Calculated properties

When Hf4MoC5 (No. 166) is calculated with HSE06, the average DOS within approximately ±0.4 eV of the Fermi level is 0.153 states/eV per atom.
When substitutional strontium on the lead site (SrPb) in Rb2ThPbS4 (No. 10) (1 in 4) is calculated with rev-vdW-DF2 (remark: doubtful: it includes the strain energy of another functional's geometry), the energy of substitution is -3.3 eV.
We ran r²SCAN on the (100) TiCo2Al surface (No. 44) (4.6 Å film) (remark: doubtful) and found that its net magnetic moment μ is 0.4 μ_B/atom.
We ran HSE06 on LiFeSi2O6 (No. 15) (remark: not the ground state) and found that its maximum site-projected spin moment is 4.157 μ_B.
When the (100) TiV2Mn surface (No. 71) (7.3 Å film) is calculated with BEEF-vdW, the net magnetic moment μ is 0.4 μ_B/atom.
We ran HSE06 on the (010) BaPd2SnSb surface (No. 11) (7.0 Å film) and found that its average DOS within approximately ±0.2 eV of the Fermi level is 0.496 states/eV per atom.
We ran r2SCAN-L on Ti2Zr2Se7Te (No. 6) (remark: doubtful: it includes the strain energy of another functional's geometry) and found that its E_form is -1.3 eV per atom.
When the (110) HfMnIrRh surface (No. 216) (8.9 Å film) is calculated with MACE-MPA-0 (machine-learned potential), the surface energy per unit area is 1.8 J/m2.
We ran mBJ on AgAuN2O6 (No. 3) (remark: doubtful) and found that its hole effective mass mh* harmonically averaged over directions is 3.797 m0.
When Ga substituting for Sb in Au3Sb2 (R-3m) (1 in 14) is calculated with PBEsol, the energy of substitution is -0.1 eV.
We ran PBEsol on the (10-10) LaPt4Zn2Al surface (No. 166) (3.7 Å film) and found that its theoretical band gap is 0.0 eV.
When a neutral scandium vacancy (VSc) (next to 5 Cl and 1 Ni) in Sc7NiCl12 (No. 148) (40-atom cell) is calculated with r2SCANh, the net spin magnetic moment per cell is 1 μ_B and the maximum site-projected spin moment is 0.630 μ_B.
We ran r²SCAN on Cu5Al4 (No. 139) and found that its average DOS within approximately ±0.2 eV of the Fermi level is 0.275 states/eV per atom.
When Sc2GaF9 (No. 164) is calculated with PBEsol, the static dielectric constant is 7.
We ran r²SCAN on a neutral Ni-on-Co antisite in CoNi (P-3m1) (36-atom cell, Ni-rich) and found that its formation energy is 0.0 eV.
When the (001) Nb4CrN5 surface (No. 87) (8.6 Å film) is calculated with PBEsol, the average DOS within approximately ±0.2 eV of the Fermi level is 0.461 states/eV per atom, the near-EF spin polarization is 1.55 % and the maximum site-projected spin moment is 2.368 μ_B.
When Mg2Zn3S2Te3 (No. 160) is calculated with HSE06, the E_form is -0.9 eV per atom.
We ran r²SCAN on substitutional cadmium on the aluminum site (CdAl) in LaYAl2 (No. 123) (1 in 16) and found that its energy of substitution is 0.0 eV.
When a neutral cobalt antisite on the platinum site (CoPt) in Co4PtNi (No. 191) (36-atom cell, from the pure elements) is calculated with PBEsol, the formation energy is 0.5 eV.
When GaB4P5 (No. 160) is calculated with LDA, the average DOS within approximately ±0.4 eV of the Fermi level is 0.093 states/eV per atom.
When Mg2Ge3O8 (No. 186) is calculated with rigid-ion Morse (force field), the K0 is 168 GPa.
We ran SevenNet-l3i5 (machine-learned potential) on NiPtO3 (No. 148) (remark: not the ground state; without LO-TO splitting) and found that its top zone-centre optical mode is 614 cm^-1.
When Cu substituting for Ti in baddeleyite-type TiO2 (P21/c) (1 in 8) is calculated with r2SCAN+D3(BJ), the net spin magnetic moment per cell is 1 μ_B and the maximum site-projected spin moment is 0.496 μ_B.
We ran HSE06+D3 on an atomically thin sheet of LaH2I (No. 164) (1 layer) and found that its electron affinity is 3.4 eV.